1. YTeH [C2/m, no. 12]: rVV10 bulk modulus K 10 GPa
2. MoMgSrBaO₆ [F4̄3m, no. 216]: EV93 conduction-band effective mass 1.19 m₀
3. CuTiGeSi [P4/nmm, no. 129]: r2SCAN+SOC atomic volume 14 Å³ per atom
4. Lu₂Sr₃O₅Te [P4/mmm, no. 123]: PBEsol elastic constant C33 104.3 GPa, elastic constant C44 28.08 GPa, median energy of optical excitations 6.044 eV, isotropic Poisson ratio (VRH) 0.311, v_L (polycrystal) 4.418 km s⁻¹, shear sound speed (polycrystalline) 2.313 km s⁻¹